Simulation summary

- In-Ga-O in the amorphous phase (In:Ga at. ratio 2:1), O atom (bonded to 3 In and 1 Ga; 3.01 Å from the defect) at an O vacancy (charge +2; the missing O was bonded to 1 In and 2 Ga; nearest metals Ga at 2.1 Å, In at 2.2 Å, Ga at 2.6 Å, Ga at 2.8 Å and In at 3.6 Å): HSE06 on r2SCAN geometries (remark: such values missed their lab check; a learned potential made the glass; includes a lasting rearrangement of the glass) C_Q(¹⁷O) -3.29 MHz
- Cl-terminated α-cristobalite SiO2(101) (4.9 Cl nm⁻²), etch step (*O)SiCl3 + Cl2(g) → *OCl + SiCl4(g) (Cl2 breaking the last Si-O back bond; once the site has reacted with 2 HCl), A_cell = 1.63 nm²: transition-state theory on r2SCAN+rVV10 (remark: this method missed its lab check on barriers; a lower path may exist) log10 reaction rate (s⁻¹ per free site, from gas, 1 Torr, 25 °C) -39.9, log10 reaction rate (s⁻¹ per free site, from gas, 1 Torr, 250 °C) -21.8, log10 reaction rate (s⁻¹ per free site, from gas, 1 Torr, 600 °C) -12.1, log10 of the rate constant in s⁻¹ for reaction from the adsorbed state at 25 °C -34.5, log10 of the rate constant in s⁻¹ for reaction from the adsorbed state at 250 °C -14.9, log10 of the rate constant in s⁻¹ for reaction from the adsorbed state at 600 °C -4.4
- 4H-SiC(11-20), clean before adsorbing 11.2 F nm⁻², reaction F(g) → F(surface), 1.07 nm² slab cell: HSE06//r2SCAN+rVV10 (remark: r2SCAN+rVV10 missed its lab check on metals; a rebuilt layer, which a real surface needn't reach) mean ΔE_rxn from zero up to this coverage -5.21 eV
- atomic H on MeCp/Rh(111) (2.5 MeCp per nm²), slab cell with a surface area of 1.57 nm²: rev-vdW-DF2 minimum adsorbate–surface H–Rh distance 1.82 Å
- near-interface V_O in a ZrO2/SiO2/Si(001) heterostructure, 0.8 Å into amorphous SiO2 from interface 3 (second SiO2/ZrO2 interface), site bonded to 1 Si and 2 Zr: TASK (remark: one site in one model; a nearby site is lower; a lower state of another sort isn't counted; not converged with the cell's size; the same calculation in HSE06 missed its lab check) energy of the +2/0 charge transition level above the valence-band maximum of silicon 0.17 eV
- amorphous Ga-Zn oxide (Ga:Zn = 1:5), O atom (bonded to 1 Ga and 2 Zn; 2.83 Å from the defect) at interstitial H (charge +1; as a hydroxyl; nearest metals Zn at 2.5 Å, Ga at 2.5 Å, Zn at 2.5 Å, Zn at 2.6 Å and Zn at 2.7 Å): DFT-r2SCAN (remark: not checked against measurements; a learned potential made the glass; without the cell's charged background, about 0.2 eV higher per unit of positive charge; with the core hole its sign may differ) ΔEB(O 1s, initial state) with respect to the pristine-film O average -0.25 eV, defect-induced initial-state shift in the O 1s binding energy of the same atom 0.22 eV
- AlH(CH3)2 adsorbed on Al-terminated Al3Ta(110) precovered with 8.6 CH3 per nm², 1.4 nm² cell: r2SCAN+rVV10//rev-vdW-DF2 (remark: the same calculation in rev-vdW-DF2 missed its lab check on clean surfaces; an adsorbed state may be short-lived; the layer has a lower arrangement that the search missed) adsorption energy E_ads (negative = bound) -0.57 eV
- loss of one H atom from adsorbed Mo(CH2CHCHCH2)3 to the Mo(110) surface, leaving Mo(CH2CHCHCH2)2(CH2CHCCH2)* and H*, at a CO precoverage of 9.1 per nm², slab cell with a surface area of 1.75 nm²: RPBE//rev-vdW-DF2 (remark: the program warned about an electronic state; includes a transfer of charge that depends on the cell, and is probably overstated) reaction barrier measured from the adsorbed reactant 3.90 eV